Computed values

the reaction CH3C(CH3)CHC(CH3)CH3* → Hdmpd* + H* on Ru(0001) (Hdmpd: 2,4-dimethyl-1,3-pentadiene) was studied in rev-vdW-DF2, where its length of the breaking C-H bond in the transition state equals 1.54 Å, its magnitude of the TS imaginary frequency with the slab atoms held fixed equals 926 1/cm, its net charge on the adsorbate at the saddle point (Bader partitioning) equals -0.42 e and its ΔZPE‡ (forward) equals -0.14 eV.

Within rev-vdW-DF2, the reaction (MeCp)* + O* → cyclo[C(CH2)CHCHCHCH]* + OH* on Rh(211) is found to have a length of the breaking C-H bond in the transition state of 1.35 Å, a hydrogen-oxygen distance in the activated complex (bond being formed) of 1.40 Å, a magnitude of the TS imaginary frequency with the slab atoms held fixed of 1545 1/cm, a net charge on the adsorbate at the saddle point (Bader partitioning) of -0.73 e and a ΔZPE‡ (forward) of -0.14 eV.

Within rev-vdW-DF2, the surface reaction C5H5* + O* → cyclo[CCHCHCHCH]* + OH* over Ni(111) is found to have a length of the breaking C-H bond in the transition state of 1.52 Å, a hydrogen-oxygen distance in the activated complex (bond being formed) of 1.18 Å, a magnitude of the TS imaginary frequency with the slab atoms held fixed of 1315 1/cm, a net charge on the adsorbate at the saddle point (Bader partitioning) of -1.10 e and a ΔZPE‡ (forward) of -0.16 eV.

the reaction Ir(MeCp)(cod)* → Ir(cyclo[C(CH2)CHCHCHCH])(cod)* + H* on Ir(111) (cod: 1,5-cyclooctadiene) was studied in rev-vdW-DF2, where its length of the breaking C-H bond in the transition state equals 1.43 Å, its magnitude of the TS imaginary frequency with the slab atoms held fixed equals 791 1/cm, its net charge on the adsorbate at the saddle point (Bader partitioning) equals 0.33 e and its ΔZPE‡ (forward) equals -0.05 eV.

the reaction C6H6* + O* → cyclo[CCHCHCHCHCH]* + OH* on Mo(111) was studied in rev-vdW-DF2, where its length of the breaking C-H bond in the transition state equals 1.44 Å, its hydrogen-oxygen distance in the activated complex (bond being formed) equals 1.22 Å, its magnitude of the TS imaginary frequency with the slab atoms held fixed equals 1286 1/cm, its net charge on the adsorbate at the saddle point (Bader partitioning) equals -1.83 e and its ΔZPE‡ (forward) equals -0.11 eV.

CH3C(CH3)O* + O* -> CH3C(CH2)O* + OH* on Cu (111) was studied in rev-vdW-DF2, where its length of the breaking C-H bond in the transition state equals 1.34 Å, its hydrogen-oxygen distance in the activated complex (bond being formed) equals 1.28 Å, its magnitude of the TS imaginary frequency with the slab atoms held fixed equals 1089 1/cm, its net charge on the adsorbate at the saddle point (Bader partitioning) equals -1.07 e and its ΔZPE‡ (forward) equals -0.12 eV.

Within rev-vdW-DF2, the dissociation of adsorbed CH3O into adsorbed HCHO and H on Si/Ti-terminated C54 TiSi2(131) (a < b < c setting) (remark: the surface itself rearranges; the barrier may be too low, as DFT didn't follow the whole path) is found to have a length of the breaking C-H bond in the transition state of 1.75 Å, a magnitude of the TS imaginary frequency with the slab atoms held fixed of 581 1/cm, a net charge on the adsorbate at the saddle point (Bader partitioning) of -1.09 e and a ΔZPE‡ (forward) of -0.17 eV.